Simulation summary

* amorphous Si40O70 (SiOₓ, x = 1.75), reaction Si-O + HBr → Si-Br + H-O of one molecule with one Si-O bond, for one representative 1.62 Å Si–O bond, attacked Si coordinated by 4 O, leaving O by 2 Si, Si–O–Si angle 127°: r²SCAN+rVV10 (remark: the glass is a bond-switching model; rough, as the saddle's unstable mode wasn't resolved; the attacked bond doesn't fully break) zero-point vibrational energy (ZPVE) correction to the saddle-point energy relative to the free molecule and the gas-free glass 0.11 eV
* first transition state in the aqueous cleavage of the Si-C bond of Si(OH)3-CH2F (a cluster model of a low-k film, as made or after a plasma) by HF, 3 further explicit waters, etchant at 1 mol/L, associative path; at this point: Si-F forms and H transfer: B3LYP-D4/C-PCM d(Si–C) for the bond to the leaving group 1.887 angstrom, imaginary frequency (absolute value) 216 cm-1, r(Si–F, forming) 2.331 angstrom, angle between the incoming and leaving groups at the reaction center 73 degrees
* the aqueous reaction HCl + Sn(OH)3(OSnF3) → SnF3Cl + Sn(OH)4, undissociated molecules at 1 mol/L in pure water, no explicit solvent: ωB97M-V/SMD//B3LYP-D4 (remark: checked against only a few measurements) reaction Gibbs energy ΔrG at 25 °C -48.9 kJ/mol, change in electronic energy on reaction -42.2 kJ/mol
* amorphous oxide of In and Ga in the atomic ratio 1:5, O atom (neighbours Ga at 1.81 Å (which has 4 O), Ga at 1.82 Å (4 O), In at 2.13 Å (6 O)), defect-free, melt-quenched sample 4, broadened by 1 eV, energy scale aligned to the experimental peak of ZnO: r²SCAN with a full core hole (remark: such values missed their lab check; a learned potential made the glass) X-ray absorption onset E_onset at the O K edge (0.25 Mb criterion) 532.87 eV, O K-edge XAS centroid (528–548 eV) 538.91 eV, O K-edge XAS peak position (1st of 3 peaks) 534.9 eV, photon energy of O K-edge absorption peak 2 of 3 538.8 eV, O K-edge XANES peak position (peak 3 of 3) 545.6 eV
* amorphous In-Ga-Zn-O (In:Ga:Zn = 2:3:1), O atom (neighbours Zn at 1.96 Å (which has 4 O), Ga at 2.03 Å (5 O), In at 2.11 Å (6 O), In at 2.33 Å (6 O)), defect-free, melt-quenched sample 6, broadened by 1 eV, energy scale aligned to the experimental peak of ZnO: LAK with a full core hole on r²SCAN geometries (remark: not checked against measurements; a learned potential made the glass) σ_peak (O K-edge absorption, 1st of 3 peaks) 1.02 Mb, O K-edge XANES peak height (absolute cross section, 2nd of 3 peaks) 0.75 Mb, absolute height of the 3rd of 3 oxygen K-edge absorption peaks 0.36 Mb
* ordered Hf0.5Zr0.5O2 in P-1, no. 2, indium substitutional on hafnium (In_{Hf}), atomically ordered alloy: DD-RSH-CAM (remark: this charge state isn't settled) shortest In–O bond length, q = +3 2.07 angstrom, Δr(In) from the lattice site, q = +3 0.27 angstrom
* interstitial O near the interface of SiO2 with Al0.25Ga0.75N of either polarity, 2.4 Å into the Al0.25Ga0.75N from interface 2, the N face, (000-1), of Al0.25Ga0.75N against SiO2, bonded to 2 Al + 2 Ga at charge +2, bonded to 2 Al + 1 Ga at charge -2: TASK (remark: one site in one model; a metastable level in HSE06; includes a wider rearrangement of the stack; not converged with the cell's size; an unsure charge correction; the same calculation in HSE06 missed its lab check) (-1/-2) charge transition level above the VBM of Al0.25Ga0.75N 1.21 eV
* CF4 adsorbed on GaN(0001), with OH on three in four of the top Ga atoms and H2O on the rest, coverage 0.95 per nm², intact: r²SCAN+rVV10 (remark: the slab has an unscreened polarization field; the surface is metastable, as it has a lower form) deformation energy of the substrate 0.00 eV, E(adsorbate in adsorbed geometry) − E(relaxed free adsorbate) 0.00 eV, adsorbate-surface interaction energy E_int at the adsorbed geometry -0.23 eV, ΔEc,nl on adsorption (nonlocal dispersion term) -0.14 eV, adsorption-induced change in zero-point energy 0.01 eV, largest harmonic wavenumber of the adsorbed species 1238 cm-1
* amorphous oxide of Ga and Zn in the atomic ratio 5:1, Ga atom (bonded to 4 O; 3.59 Å from the defect) at an O vacancy holding one H (charge -1; as H on metal; the missing O was bonded to 3 Ga and 1 Zn; nearest metals Ga at 1.6 Å, Ga at 1.7 Å, Ga at 2.3 Å, Zn at 2.6 Å and Ga at 3.4 Å): r2SCAN meta-GGA (remark: not checked against measurements; a learned potential made the glass; metals trap two of the electrons; without the cell's charged background, about 0.2 eV higher per unit of positive charge; with the core hole its sign may differ) Ga 1s binding energy shift without final-state effects, relative to the Ga average in the defect-free film -0.22 eV, change in the atom's initial-state Ga 1s binding energy on introducing the defect 0.01 eV
* the aqueous reaction HF + Zr(OH)(OSiH3)3 → SiH3(OH) + ZrF(OH)(OSiH3)2, undissociated molecules at 1 mol/L in pure water, no explicit solvent: r²SCAN-D4/SMD//B3LYP-D4 (remark: checked against only a few measurements; the continuum hydrates HF too weakly) reaction Gibbs energy ΔrG at 25 °C -37.4 kJ/mol
* RuAl in Pm-3m, Mn-Mn pair (Mn on Al's site), CsCl type structure, 108-site supercell: RPBE on rescaled r²SCAN geometries (remark: not checked against measurements; the lone Mn would take another site where the host is poor in Ru) binding energy of the lowest-energy configuration found (positive = attractive) 0.002 eV
* amorphous oxide of In and Zn in the atomic ratio 5:1, O atom (bonded to 3 In; 3.23 Å from the defect) at an O vacancy holding two H (charge 0; as two H on metals; the missing O was bonded to 3 In; nearest metals In at 1.8 Å, In at 2.2 Å, In at 2.3 Å, In at 3.1 Å and In at 3.3 Å): r2SCAN meta-GGA (remark: such values missed their lab check; a learned potential made the glass; includes a lasting rearrangement of the glass) C_Q(¹⁷O) 3.09 MHz, quadrupolar asymmetry parameter ηQ 0.77
* bare TiN(100), ordered monolayer of the alkyne C12H5F17 (R-C≡CH → RCC* + ½ H2, R = 1H,1H,2H,2H-perfluorodecyl), 3.74 molecules per nm², 2 per cell: rev-vdW-DF2 (remark: this kind of calculation missed its lab check; such tilts were far too large) mean chain tilt from the substrate normal 21 degrees
* amorphous oxide of Ga and Zn in the atomic ratio 1:2, O atom (bonded to 1 Ga and 2 Zn; 3.65 Å from the defect) at interstitial H (charge -1; as H on metal; nearest metals Zn at 1.7 Å, Ga at 1.8 Å, Ga at 2.7 Å, Zn at 2.8 Å and Zn at 3.0 Å): r2SCAN meta-GGA (remark: not checked against measurements; a learned potential made the glass; usually not the lowest form at this charge; includes a lasting rearrangement of the glass; without the cell's charged background, about 0.2 eV higher per unit of positive charge; with the core hole its sign may differ) O 1s binding energy shift without final-state effects, relative to the O average in the defect-free film -0.30 eV, change in the atom's initial-state O 1s binding energy on introducing the defect 0.01 eV
* Si2N2O in Cmc21, Ni on Si's site, charge 0, spin 2, about C1 symmetry, nucleus: Ni with 1 O at 1.77 Å and 3 N at 1.84 to 1.90 Å, part of the defect and with the most spin: PBEsol on HSE06 geometries spin density integrated over the atom's Voronoi cell 1.875 electrons
* reaction Ni(CH2CHCH2)2* + H* → Ni(CH2CHCH2)* + CH3CHCH2* on Ni/Si-terminated NiSi(010) (axes b < a < c): optB88-vdW//rev-vdW-DF2 (remark: the same calculation in rev-vdW-DF2 missed its lab check; a much lower path may exist; only an estimate, as no saddle converged) Ea relative to separately adsorbed reactants 2.07 eV